Simulation summary

Compound, Space group, System, Functional, Remark, Result
rutile SnO2, P42/mnm, "interstitial Zr, in the lowest form on its migration path", HSE06, not checked against measurements, "ΔV_rel (q = +4, EF = EV) 17.6 Å³; trace of the relaxation volume tensor for q = +4, EF at the CBM 52.9 Å³"
reaction Cu(iPr-amd)* + H* → Cu* + HiPr-amd* on Al/Cu-terminated θ-CuAl2(101), -, "HiPr-amd: N,N'-diisopropylacetamidine, iPr-amd: N,N'-diisopropylacetamidinate", harmonic transition-state theory on optB88-vdW//rev-vdW-DF2, the same calculation in rev-vdW-DF2 missed its lab check on barriers, "lg(kf/s⁻¹) at 200 °C, site-normalised, unit coverages -1.5; lg(kf/s⁻¹) at 300 °C, site-normalised, unit coverages 1.1; lg(kf/s⁻¹) at 400 °C, site-normalised, unit coverages 3.0; base-10 logarithm of the per-site reverse rate constant in s⁻¹ at 300 °C and unit coverages 5.0"
V_O near the interface of orthorhombic HfO₂ with its (100) face on amorphous Al₂O₃, -, "2.1 Å into the orthorhombic HfO2 from interface 2, at a site bonded to 3 Hf", HSE06, one site in one model; this method missed its lab check, "isotropic Hf-177 hyperfine coupling constant of the atom with the largest spin density, charge state -1 -30.7 MHz"
penetration of atomic fluorine into the silicon-terminated (021) surface of ZrSi₂, -, "axes c < a < b, the most weakly bound atom of an adsorbed layer of 9.8 F atoms/nm² (6 per cell), with the others left on the surface, from its most stable site up to 2.58 Å deep to that 2.58 to 5.16 Å deep", rev-vdW-DF2, "not checked against measurements; metastable, as a structure with a displaced host atom lies lower; the saddle leads to a state with another adatom moved", overall barrier height excluding zero-point energy 0.69 eV; ZPE-corrected barrier minus uncorrected barrier -0.02 eV; rate prefactor ν at 300 °C 6.7e+12 s⁻¹
a shorted capacitor of tetragonal (P4mm) PbZr0.5Ti0.5O3 (001) between Pd(001) electrodes, -, "16 cation planes thick, ending in (Zr,Ti)O2 below and PbO above, ordered alloy, fcc Pd strained to fit the film, single domain, polarized toward the top interface, planes counted from the interface that the polarization points away from", r2SCAN+rVV10, not checked against measurements, mean QTAIM charge of the cations in cation plane 1 2.39 e; mean QTAIM charge of the cations in cation plane 2 1.41 e; mean QTAIM charge of the cations in cation plane 3 2.45 e; mean QTAIM charge of the cations in cation plane 4 1.40 e; mean QTAIM charge of the cations in cation plane 5 2.45 e; mean QTAIM charge of the cations in cation plane 6 1.40 e
SiH₂I₂ adsorbed on Co/Si-terminated CoSi(100) precovered with 1.3 iPr-amd per nm², -, "1.56 nm² cell, iPr-amd: N,N'-diisopropylacetamidinate", optB88-vdW//rev-vdW-DF2, the same calculation in rev-vdW-DF2 missed its lab check on clean surfaces, "adsorption energy, with more negative values meaning stronger binding -2.09 eV"
Mg on Ga's site with added H near the interface of Si3N4 on the polar faces of Al0.25Ga0.75N, -, "3.1 Å into the Al0.25Ga0.75N from interface 1, the metal face, (0001), of Al0.25Ga0.75N against Si3N4", HSE06, one site in one model; its depth differs with its charge; not checked against measurements, "hydrogen binding energy relative to the interstitial 5.8 Å inside Al₀.₂₅Ga₀.₇₅N, with the Fermi level at the valence band maximum of Al₀.₂₅Ga₀.₇₅N (positive if bound) 1.49 eV; E_bind(H) w.r.t. H_i 5.8 Å into Al₀.₂₅Ga₀.₇₅N, positive if bound, EF = E_midgap of Al₀.₂₅Ga₀.₇₅N 1.49 eV; binding energy of H (positive for bound) referenced to the H interstitial 5.8 Å deep in Al₀.₂₅Ga₀.₇₅N, EF at the conduction-band minimum of Al₀.₂₅Ga₀.₇₅N 0.57 eV"
Mn replacing Al at the coincidence interface of RuAl(110) with O-terminated α-quartz SiO₂(0001), -, "substituting on the most compressed Al site, one solute atom per 1.26 nm², matched at 10:6 surface cells, rotated by 0°, SiO2 strained by 1.1% and -1%", r2SCAN, "not checked against measurements; an idealized interface, with no sites tried inside the SiO2; the partner has distorted; the host has moments that may be an artifact; the interface was relaxed in a higher electronic state", energy change on moving the solute from a substitutional site in bulk RuAl to the segregation site -0.17 eV
N₂O(ads) → N₂(ads) + O(ads) on MeCp-covered Ir(111) (1.9 MeCp/nm²), -, 1.61 nm² cell, RPBE//rev-vdW-DF2, the clean surface's cell may differ in width, ΔETS relative to the clean surface (gas-phase reference for both) -0.12 eV
"post-reactive complex for InCl₃ + SiH(CH₃)₃ → InHCl₂ + SiCl(CH₃)₃ (ligand exchange, gas phase)", -, singlet, PW6B95-D3(BJ)//ωB97X-D3(BJ), not checked against measurements, enthalpy relative to the separated reactants at 298 K -70.2 kJ mol⁻¹
"Co(CH₂CHCH₂)(CO)₃* → Co(CO)₃* + CH₂CHCH₂* on I-precovered, Si-terminated CoSi₂(111) (6.1 I/nm²)", -, 1.49 nm² cell, RPBE//rev-vdW-DF2, "the barrier may be far too high, as the path may not begin at the reactant's lowest pose; the layer rearranges into a higher form than its reference, and a lower one may exist; the search may have missed a lower arrangement of the layer; a lower path may have been missed", transition-state energy relative to the gas-phase reactant 3.60 eV
w-AlN, -, "complex formed by gallium incorporated on the aluminum sublattice and lithium incorporated on the aluminum sublattice, charge -1, spin 1/2, about Cs symmetry, nucleus: N with 3 Al at 1.82 to 1.84 Å and 1 Li at 1.95 Å, 3.36 Å from the atom with the most spin", r2SCAN on HSE06 geometries, in a test radical the isotropic part was over 25% off the all-electron value, isotropic hyperfine parameter A_iso of ¹⁴N 2.39 MHz; ¹⁴N anisotropic hyperfine constant b (A∥ = a + 2b) 1.66 MHz
gas-phase reaction W(CH₃)₆ + HCl → W(CH₃)₅Cl + CH₄, -, -, transition-state theory with Eckart tunneling on PW6B95-D3(BJ)//ωB97X-D3(BJ), the same calculation in ωB97M-V missed its lab check on rates, log₁₀[k∞(100 °C)/(cm³ molec⁻¹ s⁻¹)] -18.5; log₁₀[k∞(200 °C)/(cm³ molec⁻¹ s⁻¹)] -17.6; log₁₀[k∞(300 °C)/(cm³ molec⁻¹ s⁻¹)] -16.9; log₁₀[k∞(400 °C)/(cm³ molec⁻¹ s⁻¹)] -16.4
a single Pd adatom at a close-packed step of Rh(100), -, -, transition-state theory on PBEsol, the same calculation in r2SCAN+rVV10 missed its lab check on barriers, ledge-diffusion hop rate per path along the step bottom at 25 °C 1500 s⁻¹; ledge-diffusion hop rate per path along the step bottom at 100 °C 120000 s⁻¹; ledge-diffusion hop rate per path along the step bottom at 250 °C 1.7e+07 s⁻¹; ledge-diffusion hop rate per path along the step bottom at 400 °C 2.7e+08 s⁻¹
AlSb, F4̄3m, "in tension along [111], other stresses relaxed", r2SCAN, -, true tensile stress at 15% strain 10.8 GPa; true tensile stress at 17.5% strain 11.1 GPa; true tensile stress at 20% strain 10.7 GPa
amorphous Ru36Al54N10, -, melt-quenched, PBEsol, a learned potential made the glass, density of states at the Fermi level 0.45 states/(eV atom)
wurtzite BeO, P6₃mc, "oxygen vacancy defect, net spin 1 μB at charge -1 and 0 μB at charge -2", HSE06, one charge is never the lowest (negative U); such values missed their lab check, "energy released on relaxing charge state -1 from the equilibrium geometry of charge state -2 to its own 1.87 eV; Huang–Rhys factor S for relaxation in charge state -1 from the geometry of charge state -2 29; effective phonon energy at charge -1, -1/-2 configuration coordinate 56 meV; energy released on relaxing charge state -2 from the equilibrium geometry of charge state -1 to its own 2.08 eV; Huang–Rhys factor S for relaxation in charge state -2 from the geometry of charge state -1 33; effective phonon energy at charge -2, -1/-2 configuration coordinate 57 meV"
"hydroxylated α-cristobalite SiO₂(101) (single silanols, 4.9 OH/nm²)", -, "V atom (in Cl3V; bonded to 3 Cl, and to 2 O of the surface) of the adsorbed product of the step O-H* + VCl4 → O-VCl3* + HCl, coverage 0.61 per nm²", PBEsol ΔSCF on r2SCAN+rVV10 geometries, "not checked against measurements; the product may have lower forms; less sure, as electrons probably drifted into a level that the hole pulls down; about the mean of a spin-split line; less sure for a transition metal in a compound", V 2p3/2 core-level shift relative to V bonded to O and 3 Cl in gas-phase VOCl₃ -1.83 eV
Si_3≡Si• + NH₂ near the HfO₂/Si(001) interface, -, "0.7 Å into the Si from interface 2, the lower (001) face of Si against HfO2", HISS, "one site in one model; the site was built around H, so may be tight; a lower structure may be missing; the passivant also bonds to other atoms; its depth differs with its charge; not checked against measurements", "dissociation energy into the defect plus a free NH₂ radical (positive if bound), charge 0 conserved 4.93 eV; ΔEb (positive if bound) relative to a free NH₂ radical for EF = E_VBM(Si) 4.89 eV; E_bind (gas-phase NH₂ radical reference, >0 = bound), EF at midgap of Si 4.53 eV; E_bind (gas-phase NH₂ radical reference, >0 = bound), EF = E_CBM of Si 3.82 eV"
"GaN in the flat-layer P6_3/mmc-type hexagonal structure (planarity imposed), with Mg on 16.7% and Zr on 16.7% of cation sites", -, "clamped to the wurtzite phase's (0001) plane at 0% biaxial strain, one quasi-random Ga32Mg8Zr8N48 cell", r2SCAN, not checked against measurements, "energy difference from the wurtzite film, E − E_film(wurtzite) 335.4 meV per formula unit"
a shorted capacitor of wurtzite Al0.67Sc0.33N (0001) between Pt(111) electrodes, -, "8 cation planes thick, ordered alloy with zigzag chains of the rarer cation, fcc Pt strained to fit the film, single domain, with 1/3 F added for each outermost cation at its top interface", spin-polarized r2SCAN+rVV10 on geometries relaxed without spin, not checked against measurements; an interface reacted, energy per unit area for upward polarization relative to downward -0.16 J/m²
rock-salt TaC, Fm-3m, "N on C's site next to a vacancy of C, in the lowest form on its migration path", r2SCAN, a rival form or path lies close; not checked against measurements, relaxation volume -2.6 Å³
reaction of the SiGe model cluster Ge(SiH₃)₂(OH)-SiH₃ with OH⁻ and N(CH₃)₄⁺ in water that breaks the Ge–Si bond, -, "3 further explicit waters, etchant at 1 mol/L, its parts already together, associative path", LC-ωPBE-D3(BJ)/SMD//B3LYP-D4, this method missed its lab check, "relative Gibbs energy of the pre-reactive complex (25 °C, separated reactants as zero) 7.1 kJ mol⁻¹; ΔG at 25 °C from the separated reactants to the first transition state (Ge–O bond formation with hydrogen transfer) 30.1 kJ mol⁻¹; relative Gibbs energy of intermediate 1 (adduct, 25 °C, separated reactants = 0) 25.8 kJ mol⁻¹; Gibbs free energy of the second intermediate (bond cleaved, new group on the central atom) relative to the separated reactants at 25 °C 84.1 kJ mol⁻¹; Gibbs free energy of TS3 (H transfer) relative to the separated reactants at 25 °C 92.7 kJ mol⁻¹; relative free energy of the product complex (PC) at 25 °C, with the sum of the isolated reactants set to zero 0.2 kJ mol⁻¹"
OH-terminated anatase TiO₂(001) (4.7 terminal OH nm⁻²), -, "surface O atom (bonded to 2 Ti, and to Ti of the adsorbate; 1.1 Å below the adsorbate-free surface's top heavy atom) beside the adsorbed product of the step O-TiBr3* + H2O → O-TiBr2(OH)* + HBr (earlier: TiBr4 binds at O-H and loses Br as HBr), coverage 0.78 per nm²", r2SCAN+rVV10, the real surface's full reconstruction is left out; the product may have lower forms, min. O-Ti bond distance 1.86 angstrom; longest O–Ti bond length 2.09 angstrom; oxygen–titanium bond distance to the adsorbate 1.97 angstrom